First-principles data

We ran r²SCAN+rVV10 on a free-standing (111) film of 8 cation layers cut from monoclinic (P21/c) ZrO2 (bare) (remark: not checked against measurements) and found that its surface stress f along the 7.33 Å cell axis (f > 0 for tension) is 4.41 N/m, its surface stress σs perpendicular to the 7.33 Å cell vector (negative if compressive) is 1.79 N/m and its magnitude of the surface shear stress along the 7.33 Å cell edge is 1.37 N/m.